Calculated properties

Crystal, Space group, System, Method, Remark, Result
hafnium indium carbide, "R3m, no. 160", "(11-20) surface plane, 8.2 Å slab", GGA-PBEsol, -, γ_surf 2.38 J/m²
wurtsalt ZnZrN2, "P3m1, no. 156", "P at the N position (P_{N}) (6-fold site), 1 of 18 replaced", r2SCAN+D3(BJ), -, energy of substitution 1.33 eV
Ti4SnC2Se, "P-6m2, no. 187", "(11-20) surface plane, 4.8 Å slab", DFT-LDA, doubtful: it includes the strain energy of another functional's geometry, γ_surf 2.32 J/m²
Cd3Zn4O7, "Cm, no. 8", "neutral Cd-on-Zn antisite (Cd_{Zn}) (site 1 of 4), 28 atoms/cell", HSE, -, computed largest energy gap near the Fermi level 1.508 eV; computed energy separation between the highest filled and lowest empty states 1.508 eV
WPd3, "Pmmn, no. 59", "(100) surface plane, 9.0 Å slab", HSE, -, density of electronic states g(E) within roughly 0.2 eV on either side of the Fermi level 0.588 states/eV per atom
GaAl2As3, "Pmn21, no. 31", -, PET-OMAD-S (machine-learned potential), -, elastic Debye temperature θD 343.5 K
InAlO3, "Cmc21, no. 36", -, TASK, -, threshold energy for strong absorption (10 per micrometer) 5.698 eV; R at 589 nm 6.626 %; RI at 589 nm 1.693; 589 nm extinction coefficient 0.000; RI at 193 nm 1.898; 193 nm extinction coefficient 0.257
Zr3PbO8, "I-42m, no. 121", "neutral vacancy on the Zr sublattice (V_{Zr}) (8-fold site), 24 atoms/cell", GGA-PBEsol, -, computed energy separation between the highest filled and lowest empty states 0.000 eV
YZnPS, -, "As at the S position (As_{S}) in a sheet, 1 of 8 replaced", PBEsol+SOC, "doubtful: the moment doesn't fit the electron count, so bands are partly filled on this k-mesh", M_tot per cell 0.796 Bohr magnetons; largest local magnetic moment (spin contribution) 0.189 Bohr magnetons; maximum magnitude of the site-projected orbital moment 0.004 Bohr magnetons
LaPt2Zn4, "P42/mnm, no. 136", -, HSE, -, computed E_gap 0.00 eV
BaPdSn, "P213, no. 198", "(001) surface plane, 3.5 Å slab", GGA-PBEsol, -, γ_surf 0.80 J/m²
Cd5Zn2Se3Te4, P1, "Li substituting for Cd (site 5 of 5), 1 in 10", r²SCAN, -, lattice parameter a 4.306 angstrom; cell length b 9.940 angstrom; cell length c 10.87 angstrom; mean distance between the dopant and its 4 nearest neighbours 2.622 angstrom; relative variation of the volume per atom -1.611 %
Sr2AgGa, "P4/mmm, no. 123", "(110) surface plane, 8.1 Å slab", v2-sregTM, -, workfunction 3.01 eV
inverse Heusler Fe2CoSi, -, "(110) surface plane, 7.8 Å slab", r2SCAN+rVV10, -, magnetization M 1.54 Bohr magnetons per atom
Sb2Se2Te, "R-3m, no. 166", "Si at the Te position (Si_{Te}), 1 of 7 replaced", r²SCAN, -, computed largest energy gap near the Fermi level 0.418 eV; computed energy separation between the highest filled and lowest empty states 0.000 eV
NaLi3S4, C222, -, vdW-DF3-opt1, -, E_f -0.97 eV per atom